Computed values

SiSe (P21/c), temperature: 600, bands: hse06, carriers: holes, doping: 19 | strained cells' stresses (r²SCAN) | longitudinal modulus used as AMSET input: 40 GPa
Zn4CdSe5 (I-4m2, #119) | strained cells' stresses (r²SCAN+rVV10) | longitudinal modulus used as AMSET input: 99 GPa
W2SnO8 (P2/c, #13) | strained cells' stresses (r²SCAN) | longitudinal modulus used as AMSET input: 198 GPa
Li2CdSnS4 (Pmn21) | strained cells' stresses (r²SCAN) | longitudinal modulus used as AMSET input: 61 GPa
BaSiP2 (C2/c, #15), temperature: 600, bands: hse06, carriers: holes, doping: 19 | strained cells' stresses (r²SCAN+rVV10) | longitudinal modulus used as AMSET input: 106 GPa
ZnMg3O4 (Pm-3m, #221) | strained cells' stresses (r²SCAN+rVV10) | longitudinal modulus used as AMSET input: 338 GPa
chalcopyrite LiGaTe2 (I-42d), temperature: 600, carriers: electrons, doping: 19 | r²SCAN | longitudinal modulus used as AMSET input: 49 GPa
TeSe3O (P1, #1) | strained cells' stresses (r²SCAN+rVV10) | longitudinal modulus used as AMSET input: 29 GPa
ScYSe3 (Pnma, #62), temperature: 600, bands: hse06, carriers: electrons, doping: 19 | strained cells' stresses (r²SCAN+rVV10) | longitudinal modulus used as AMSET input: 115 GPa
MgZn2Te3 (Imm2) | strained cells' stresses (r²SCAN+rVV10) | longitudinal modulus used as AMSET input: 73 GPa
rock-salt BaTe (Fm-3m) | strained cells' stresses (r²SCAN) | longitudinal modulus used as AMSET input: 55 GPa
B1 BaO, temperature: 300, carriers: holes, doping: 19 | r²SCAN | longitudinal modulus used as AMSET input: 126 GPa
CuKSe (P63/mmc, #194) | strained cells' stresses (r²SCAN+rVV10) | longitudinal modulus used as AMSET input: 78 GPa
gudmundite (FeSbS) | strained cells' stresses (r²SCAN+rVV10) | longitudinal modulus used as AMSET input: 278 GPa
AlInCu2Se3S (P1, #1) | strained cells' stresses (r²SCAN) | longitudinal modulus used as AMSET input: 106 GPa
orthorhombic TaLaO4 | strained cells' stresses (r²SCAN) | longitudinal modulus used as AMSET input: 237 GPa
In2CaP2 (P63/mmc, #194) | strained cells' stresses (r²SCAN) | longitudinal modulus used as AMSET input: 113 GPa
K2Sb4S7 (C2/c, #15) | strained cells' stresses (r²SCAN+rVV10) | longitudinal modulus used as AMSET input: 38 GPa
LaCuTeS (P21/c) | strained cells' stresses (r²SCAN+rVV10) | longitudinal modulus used as AMSET input: 119 GPa
SrBi2O6 (P-31m) | strained cells' stresses (r²SCAN+rVV10) | longitudinal modulus used as AMSET input: 138 GPa
chalcopyrite GaAgTe2, temperature: 300, bands: hse06, carriers: electrons, doping: 19 | strained cells' stresses (r²SCAN+rVV10) | longitudinal modulus used as AMSET input: 73 GPa
MgCu2SiTe4 (I-42m, #121) | strained cells' stresses (r²SCAN) | longitudinal modulus used as AMSET input: 83 GPa
Bi2CaTe4 (R-3m, #166) | strained cells' stresses (r²SCAN+rVV10) | longitudinal modulus used as AMSET input: 56 GPa
Zn2CdO3 (Cc, #9) | strained cells' stresses (r²SCAN+rVV10) | longitudinal modulus used as AMSET input: 175 GPa